Computed values

Within SevenNet-l3i5 (machine-learned potential), TaNbN2 (Imm2) is found to have a Voigt–Reuss–Hill shear modulus of 152.2 GPa, an aggregate Young's modulus Y (VRH) of 387.1 GPa, a Poisson's ratio (Hill) of 0.272, a polycrystalline P-wave velocity of 6.527 km/s, a transverse elastic wave velocity in the polycrystal of 3.656 km/s and a θ_D from elastic constants of 544.7 K.
Cr2SeTe (Pmn21, no. 31) was studied in MACE-MPA-0 (machine-learned potential), where its Voigt–Reuss–Hill shear modulus equals 20.29 GPa, its aggregate Young's modulus Y (VRH) equals 53.88 GPa, its Poisson's ratio (Hill) equals 0.328, its polycrystalline P-wave velocity equals 3.621 km/s, its transverse elastic wave velocity in the polycrystal equals 1.833 km/s and its θ_D from elastic constants equals 220.5 K.
TaYC2 (R-3m, no. 166) was studied in PET-MAD-S 1.6 (machine-learned potential), where its Voigt–Reuss–Hill shear modulus equals 141.6 GPa, its aggregate Young's modulus Y (VRH) equals 339.7 GPa, its C11 equals 359.0 GPa, its C12 equals 87.47 GPa, its C13 equals 107.3 GPa and its C33 equals 375.7 GPa.
TiZrHf4Si2O16 (P-4m2, no. 115) was studied in PET-OMat-S (machine-learned potential), where its Voigt–Reuss–Hill shear modulus equals 33.65 GPa, its aggregate Young's modulus Y (VRH) equals 95.48 GPa, its C11 equals 346.9 GPa, its C12 equals 95.77 GPa, its C13 equals 136.8 GPa and its C33 equals 332.3 GPa.
Within DFT-PBE, HgMg3O4 (P2/m, no. 10) is found to have a Voigt–Reuss–Hill shear modulus of 56.77 GPa, an aggregate Young's modulus Y (VRH) of 149.3 GPa, a Poisson's ratio (Hill) of 0.315, a polycrystalline P-wave velocity of 5.788 km/s and a transverse elastic wave velocity in the polycrystal of 3.006 km/s.
SnCdAs2 (P-4m2, no. 115) was studied in revPBE, where its Voigt–Reuss–Hill shear modulus equals 21.25 GPa, its aggregate Young's modulus Y (VRH) equals 55.41 GPa, its relative total energy (I-42d phase taken as zero) equals 27.62 meV per atom, its Poisson's ratio (Hill) equals 0.304, its polycrystalline P-wave velocity equals 3.822 km/s and its transverse elastic wave velocity in the polycrystal equals 2.029 km/s. As measured, SnCdAs2 (I-42d) has a Young's modulus of 75 GPa and a transverse speed of sound of 2.06 km/s.
Within SevenNet-l3i5 (machine-learned potential), NbSbO5 (Cc, no. 9) is found to have a Voigt–Reuss–Hill shear modulus of 67.11 GPa, an aggregate Young's modulus Y (VRH) of 168.2 GPa, a Poisson's ratio (Hill) of 0.253, a polycrystalline P-wave velocity of 5.989 km/s, a transverse elastic wave velocity in the polycrystal of 3.443 km/s and a θ_D from elastic constants of 492.6 K.
CuAgIrMo (P3m1, no. 156) was studied in MACE-MPA-0 (machine-learned potential), where its Voigt–Reuss–Hill shear modulus equals 50.76 GPa, its aggregate Young's modulus Y (VRH) equals 137.2 GPa, its C11 equals 258.0 GPa, its C12 equals 145.2 GPa, its C13 equals 90.55 GPa and its C33 equals 228.9 GPa.
Within Stillinger-Weber (force field), ZnCd5S5Se (P3m1, no. 156) is found to have a Voigt–Reuss–Hill shear modulus of 38.97 GPa, an aggregate Young's modulus Y (VRH) of 97.65 GPa, a C11 of 121.0 GPa, a C12 of 39.96 GPa, a C13 of 36.39 GPa and a C33 of 125.4 GPa.
Al6WTi (P4/mmm, no. 123) was studied in EAM (force field) (remark: doubtful: it relaxed to a cell whose proportions differ from the given one's by over 8%), where its Voigt–Reuss–Hill shear modulus equals 25.18 GPa, its aggregate Young's modulus Y (VRH) equals 68.56 GPa, its C11 equals 107.7 GPa, its C12 equals 75.23 GPa, its C13 equals 69.64 GPa and its C33 equals 100.1 GPa.
Within PET-OMAD-S (machine-learned potential), rock-salt TiN (Fm-3m) (on the lattice of GaN) is found to have a Voigt–Reuss–Hill shear modulus of 163.2 GPa, an aggregate Young's modulus Y (VRH) of 407.1 GPa, a C11 of 560.0 GPa, a C12 of 122.9 GPa, a C44 of 134.0 GPa and a Poisson's ratio (Hill) of 0.247. In experiments on unstrained TiN (Fm-3m), the shear modulus is 173 GPa (Brillouin scattering), the Young's modulus is 350 GPa and the Poisson's ratio is 0.25. In experiments on unstrained TiN (cubic, Fm-3m), the C11 is 625 GPa, the C12 is 165 GPa and the C44 is 163 GPa.
Within PET-OMAD-S (machine-learned potential), TaLi2SbO6 (P4/m, no. 83) is found to have a Voigt–Reuss–Hill shear modulus of 96.79 GPa, an aggregate Young's modulus Y (VRH) of 240.2 GPa, a C11 of 244.6 GPa, a C12 of 127.5 GPa, a C13 of 51.96 GPa and a C33 of 453.9 GPa.